DFT results

Crystal, Symmetry, Case, Method, Result
InSnSb, P3m1, uniaxial strain ε = -1.5% along [0001], HSE06 hybrid DFT, density of states within about 0.2 eV of the Fermi level 0.312 states/eV per atom
La3SnO, Pm-3m, -1.6% equibiaxial strain in (001), AM05, "density of states within about 0.2 eV of the Fermi level 0.945 states/eV per atom; energy relative to the unstrained cell 6.796 meV/atom; mean in-plane stress, positive in tension -2.734 GPa"
LuNi4Au, F-43m, -, r2SCAN+rVV10, density of states within about 0.2 eV of the Fermi level 0.945 states/eV per atom
TiWCAs, P6_3mc, -, DFT (PBEsol), density of states within about 0.2 eV of the Fermi level 0.439 states/eV per atom; shear modulus (Hill average) 124.1 GPa; Young's modulus (Hill average) 312.4 GPa; elastic constant C11 347.7 GPa; elastic constant C12 110.7 GPa; elastic constant C13 175.6 GPa
CaAgCu4, F-43m, -, HISS+SOC, density of states within about 0.2 eV of the Fermi level 0.349 states/eV per atom
MoCo3, Pmmn, -, DFT (PBEsol), density of states within about 0.2 eV of the Fermi level 0.908 states/eV per atom; spin polarisation near the Fermi level -9.11 %; largest spin moment on one atom 0.684 μB
ordered Sn0.5Ge1.5C, P3m1, -, DFT-LDA, density of states within about 0.2 eV of the Fermi level 0.151 states/eV per atom
Hf2MoSiC4, P3m1, -, optB88-vdW, density of states within about 0.2 eV of the Fermi level 0.295 states/eV per atom
Al5As2Sb3, R-3m, -, DFT-LDA, density of states within about 0.2 eV of the Fermi level 0.413 states/eV per atom
Hf3VP4, P3m1, -, PBEsol+SOC, "density of states within about 0.2 eV of the Fermi level 0.568 states/eV per atom; largest spin moment on one atom 0.542 μB; largest orbital moment on one atom, in size 0.028 μB"
TiPt2Se4Te2, P-3m1, -, DFT (PBEsol), density of states within about 0.2 eV of the Fermi level 0.455 states/eV per atom; spin polarisation near the Fermi level 17.85 %; largest spin moment on one atom 0.162 μB
Rh2AgZn3, Cmmm, -, HSE06 hybrid DFT, density of states within about 0.2 eV of the Fermi level 0.120 states/eV per atom